DFT results

- amorphous SiO2 with 4.1 Si-CH3 groups/nm², C atom (in a molecule with no bond to the surface; bonded to 3 H and C; 1.5 Å above the adsorbate-free surface's top heavy atom) of intact adsorbed (3-aminopropyl)triethoxysilane, coverage = 0.69/nm2: PBEsol ΔSCF on r2SCAN+rVV10 geometries (remark: its lab check passed, but had no case like this; one small patch, and a learned potential made the glass) core-level C 1s binding energy (from the vacuum level of the adsorbate-free surface, calibrated to one measured line) 289.59 eV
- bare Ru(0001), C atom (bonded to 3 H and C; one of 3 alike) of intact adsorbed (2,4-dimethylpentadienyl)(ethylcyclopentadienyl)ruthenium, coverage 0.99 per nm²: r2SCAN ΔSCF on r2SCAN+rVV10 geometries (remark: its lab check passed, but had no case like this; partly dissociated, with a bond stretched by over 18%) core-level C 1s binding energy (from the Fermi level, calibrated to one measured line) 285.04 eV